Simulation summary

[DFT-r2SCAN] F on O's site in amorphous Ga-Zn oxide (Ga:Zn = 5:1), at an O site originally bonded to Ga at 1.79 Å, Ga at 1.88 Å, Ga at 1.91 Å (remark: a learned potential made the glass; not checked against measurements; one site in one model): transition level (+/-) below E_c = 0.44 eV
[DD-PBE0] oxygen vacancy (V_O) in low-density amorphous InGaZnO4 (ρ = 4.75 g/cm³), 168-atom supercell, sample 7 (remark: a learned potential made the glass; not checked against measurements): energy separation E_C − E_T for the +2/0 transition between the lowest-energy sites of the two charge states = 0.84 eV
[DD-PBE0] substitutional nitrogen impurity (N_O) in amorphous Ga2O3, Ga–O bond distances of 1.81, 1.87 and 1.92 Å at this oxygen site before the defect is introduced (remark: a learned potential made the glass; not checked against measurements, and a related check on crystals missed; one site in one model): transition level (+/-) below E_c = 2.27 eV, transition level (+/-) above E_v = 2.61 eV
[HSE06 (relaxed in HSE06)] H at an interstitial site in amorphous In-Ga-Zn oxide (In:Ga:Zn = 1:4:1 at. ratio), 174-atom supercell, sample 4 (remark: a learned potential made the glass; not checked against measurements; the RPA puts such levels lower in energy): charge transition level ε(+1/-1) below the CBM using the lowest-energy site of each charge state (-1 state restricted to the hydride) = -0.79 eV, energy separation E_C − E_T for the +1/-1 transition between the lowest-energy sites of the two charge states = -0.31 eV